Calculated properties

With MACE-MPA-0+D3(BJ) (machine-learned potential), we obtain for ordered ScIn₀.₅Ga₀.₅S₃ in P-3m1 a formation energy per atom of -1.15 eV/atom.
With MACE-MPA-0 (machine-learned potential), we obtain for Ca2TeSe in P4/nmm a formation energy per atom of -1.83 eV/atom.
With r2SCAN, we obtain for PtAuSn8 in C222 a formation energy per atom of -0.09 eV/atom.
Calculations on Cs₃Mg₂NiF₉ in P6₃/mmc with PBE+U yield a formation energy per atom of -3.19 eV/atom.
Calculations on ZrSi₃C₂Ge₂ in P3m1 with r2SCAN (remark: doubtful: it includes the strain energy of another functional's geometry) yield a formation energy per atom of 0.14 eV/atom.
Calculations on Y₂PbSnO₆ in R-3 with LAK (remark: doubtful: it includes the strain energy of another functional's geometry) yield a formation energy per atom of -2.73 eV/atom.
With PW91, we obtain for FeB in Pnma (ferromagnetic order) (remark: doubtful: it includes the strain energy of another functional's geometry) a formation energy per atom of -0.33 eV/atom. Experimentally, FeB (Pnma) has a formation enthalpy of -71.13 kJ/mol (298 K).
With PBEsol, we obtain for La2TiMnO6 in Fm-3m (remark: doubtful: it includes the strain energy of another functional's geometry) a formation energy per atom of -3.00 eV/atom.
With PBEsol, we obtain for CrVCN in P4/mmm a formation energy per atom of -0.52 eV/atom.
With PBEsol, we obtain for TiPdSi₄ in Amm2 a formation energy per atom of -0.28 eV/atom.
With PBEsol, we obtain for SrCaTi2O6 in P4/mmm a formation energy per atom of -3.22 eV/atom.
With r2SCAN, we obtain for ZrCrN₂ in P-3m1 (remark: not the ground state) a formation energy per atom of -1.09 eV/atom.
Calculations on LaPb2NbO6 in P4/mmm with LAK (remark: doubtful: it includes the strain energy of another functional's geometry) yield a formation energy per atom of -2.17 eV/atom.
With PBE, we obtain for WTiS₃Se in P3m1 (remark: doubtful: it includes the strain energy of another functional's geometry) a formation energy per atom of -0.94 eV/atom.
Calculations on CaAl2HfO6 in Pmma (Pmma order with 67% unlike pairs) with SevenNet-0 (machine-learned potential) yield a formation energy per atom of -3.14 eV/atom.
Calculations on Ge₂SnTiO₆ in Pmm2 with SevenNet-l3i5 (machine-learned potential) yield a formation energy per atom of -1.68 eV/atom.